Computed values

Compound; Space group; System; Method; Volume [Å³/atom]
Cd₂SSe; R-3m; -; PBEsol; 21.1
Rb₂FBr; P4/mbm; -1% uniaxial deformation along [100]; WC; 29.3
CsLaTi₂S₆; P-6m2; -; PBEsol; 21.1
CdZn₃SSe₃; R3m; +2% uniaxial deformation along [1-100]; SevenNet-l3i5 (machine-learned potential); 24.4